According to ωB97M-V with measured sublimation enthalpies, the reaction 1/2 [RuCl4]2(g) + 4 HI(g) → Ru(s) + 2 I2(g) + 4 HCl(g) (remark: this method missed its lab check) has a reaction enthalpy at 298 K of -2.18 eV.
According to ωB97M-V with measured sublimation enthalpies and rev-vdW-DF2's formation energy of the solid, the reaction TiCpCl3(g) + 21/4 SiH3Cl(g) → TiSi2(s) + CpH(g) + 7/4 SiHCl3(g) + 3/2 SiCl2(g) + 13/2 H2(g) (remark: this method missed its lab check) has a reaction enthalpy at 298 K of 1.45 eV.
According to CCSD(T) with measured sublimation enthalpies, the reaction MoH2(EtCp)2(g) + 4 chd(g) → Mo(s) + 4 C6H6(g) + 7 C2H4(g) (chd: 1,3-cyclohexadiene) has a reaction enthalpy at 298 K of 1.23 eV.
At the CCSD(T) with measured sublimation enthalpies level, the reaction RhH(PF3)4(g) + 4 O3(g) → Rh(s) + 4 POF3(g) + 1/2 H2(g) + 4 O2(g) shows a reaction enthalpy at 298 K of -16.57 eV.
At the ωB97M(2) with measured sublimation enthalpies level, the reaction Ir(acac)3(g) + 69/2 O3(g) → Ir(s) + 15 CO2(g) + 69/2 O2(g) + 21/2 H2O(g) (acac: acetylacetonate) (remark: the same calculation in ωB97M-V missed its lab check) shows a reaction enthalpy at 298 K of -138.37 eV.
According to ωB97M(2) with measured sublimation enthalpies and rev-vdW-DF2's formation energy of the solid, the reaction RuH₂(PF₃)₄(gas) + 6 Al(C₂H₅)₃(gas) ⟶ RuAl₆(solid) + 4 PF₃(gas) + 18 C₂H₄(gas) + 10 H₂(gas) (remark: the same calculation in ωB97M-V missed its lab check) has a reaction enthalpy at 298 K of 15.43 eV.
According to CCSD(T) with measured sublimation enthalpies and rev-vdW-DF2's formation energy of the solid, the reaction TiCpCl3(g) + 3 Al(CH3)3(g) → TiAl(s) + AlCp(g) + AlCl3(g) + 9/4 C2H4(g) + 9/2 CH4(g) has a reaction enthalpy at 298 K of 0.83 eV.
According to ωB97M-V with measured sublimation enthalpies and rev-vdW-DF2's formation energy of the solid, the reaction MoF6(g) + 7 SiHCl3(g) → MoSi2(s) + 7/2 SiCl4(g) + 3/2 SiF4(g) + 7 HCl(g) (remark: this method missed its lab check) has a reaction enthalpy at 298 K of -4.52 eV.
According to ωB97M-V with measured sublimation enthalpies and rev-vdW-DF2's formation energy of the solid, the reaction 5 Ni(EtCp)2(g) + 3 AlI3(g) → Ni5Al3(s) + 10 cyclo[C(CHCH3)CHCHCHCH](g) + 5 H2(g) + 9/2 I2(g) (remark: this method missed its lab check) has a reaction enthalpy at 298 K of 12.50 eV.
According to ωB97M(2) with measured sublimation enthalpies and rev-vdW-DF2's formation energy of the solid, the reaction Co(Me-amd)2(g) + 2 SiH4(g) → CoSi2(s) + HMe-amd(g) + CH3NCNCH3(g) + 1/2 C2H4(g) + 4 H2(g) (HMe-amd: N,N'-dimethylacetamidine, Me-amd: N,N'-dimethylacetamidinate) (remark: the same calculation in ωB97M-V missed its lab check) has a reaction enthalpy at 298 K of -1.03 eV.
According to ωB97M-V with measured sublimation enthalpies and rev-vdW-DF2's formation energy of the solid, the reaction 3 MoO2Br2(g) + 5 Si2Cl6(g) + 15 H2(g) → Mo3Si(s) + 3 SiBr2(g) + 6 SiO(g) + 30 HCl(g) (remark: this method missed its lab check) has a reaction enthalpy at 298 K of 26.02 eV.
According to ωB97M(2) with measured sublimation enthalpies and rev-vdW-DF2's formation energy of the solid, the reaction Cu(hfac)(vtms)(g) + 3/2 [AlCl3]2(g) + 7/2 H2(g) → CuAl2(s) + Al(hfac)Cl2(g) + vtms(g) + 7 HCl(g) (hfac: hexafluoroacetylacetonate, vtms: vinyltrimethylsilane, SiC5H12) (remark: the same calculation in ωB97M-V missed its lab check) has a reaction enthalpy at 298 K of 7.01 eV.